DFT results

orthorhombic MgZn₄O₅ [No. 71], Al substituting for Zn (AlZn) (site 1 of 2), 1 in 20 by r2SCAN+SOC => substitution energy -2.08 eV
orthorhombic In₅GaP₃As₃ [No. 25], Ge substituting for P (GeP) (site 3 of 3), 1 in 6 by DFT-LDA (remark: doubtful: it includes the strain energy of another functional's geometry) => substitution energy 1.21 eV
orthorhombic NiSi [No. 59], In substituting for Si (InSi), 1 in 16 by r2SCAN+SOC (remark: doubtful: it includes the strain energy of another functional's geometry) => substitution energy 1.52 eV
tetragonal SnSi₇ [No. 121], Sb substituting for Sn (SbSn), 1 in 4 by SevenNet-l3i5 (machine-learned potential) => substitution energy 0.32 eV
hexagonal Ti₆PtSn₂ [No. 189], Cd substituting for Sn (CdSn), 1 in 6 by r2SCAN meta-GGA (remark: doubtful) => substitution energy 1.44 eV
tetragonal Y₂HfN₃ [No. 139], La substituting for Y (LaY), 1 in 10 by HSE06 hybrid DFT (remark: doubtful: it includes the strain energy of another functional's geometry) => substitution energy 1.71 eV
orthorhombic La₂Pd₄ZnAl₃ [No. 21], Ga substituting for Al (GaAl) (4-fold site), 1 in 9 by MACE-MPA-0 (machine-learned potential) (remark: doubtful) => substitution energy 0.01 eV
tetragonal Na₃GaI₄ [No. 139], Sn substituting for Ga (SnGa), 1 in 4 by r2SCAN meta-GGA => substitution energy 1.48 eV
rhombohedral Pt₄Cu₃ [No. 146], Au substituting for Pt (AuPt) (site 1 of 2), 1 in 16 by vdW-DF2 (remark: doubtful: it includes the strain energy of another functional's geometry) => substitution energy 0.27 eV
trigonal In₃Ga₅Se₅S₃ [No. 156], As substituting for Se (AsSe) (site 5 of 5), 1 in 15 by r2SCAN+D3(BJ) => substitution energy 2.07 eV
Ca2Nb2O7 [Fd-3m], Mo substituting for Nb, 1 in 8 by r2SCAN+D3(BJ)-ATM (remark: doubtful: it includes the strain energy of another functional's geometry) => substitution energy 3.35 eV
HfNbCr4 [F-43m], V substituting for Cr, 1 in 16 by SevenNet-l3i5 (machine-learned potential) => substitution energy -0.10 eV
tetragonal Ga₅As₄Sb [No. 82], Zn substituting for Ga (ZnGa) (next to 4 As), 1 in 20 by PET-MAD-S 1.6 (machine-learned potential) => substitution energy 0.27 eV
CaY2HfAs4 [P2/m], V substituting for Hf, 1 in 4 by DFT (PBEsol) => substitution energy 2.64 eV
trigonal Fr₃HCl₂ [No. 164], Ba substituting for Fr (BaFr) (next to 3 Cl and 3 H), 1 in 12 by DFT-LDA (remark: doubtful: it includes the strain energy of another functional's geometry) => substitution energy 0.12 eV
La3Ga [P63/mmc], Al substituting for Ga, 1 in 6 by HSE06 hybrid DFT (remark: doubtful: it includes the strain energy of another functional's geometry) => substitution energy 0.25 eV